Calculated properties

Task: estimate the DFT (r2SCAN) result for rhombohedral LaSc₃O₆ [R3].
Answer: lowest optical phonon at the zone centre (negative if imaginary) 113.9 cm⁻¹, mean electronic relative permittivity 4.483, long-wavelength refractive index (mean over directions) 2.117 and birefringence (extraordinary less ordinary index) -0.078

Task: estimate the MS-PBEl result for orthorhombic Mo₂AlRh [Cmmm].
Answer: formation energy -0.2 eV/atom

Task: estimate the mBEEF result for hexagonal ScAgGa [P6̄m2] (-0.75% [11̄00] uniaxial strain).
Answer: density of states within about 0.2 eV of the Fermi level 0.654 states/eV per atom, mean Fermi velocity 4.588 10⁵ m/s, energy relative to the unstrained cell 0.391 meV/atom and uniaxial stress, positive in tension 0.423 GPa

Task: estimate the RPA@r²SCAN result for CaIrGe2 [R-3m] (remark: doubtful: it includes the strain energy of another functional's geometry).
Answer: formation energy -0.5 eV/atom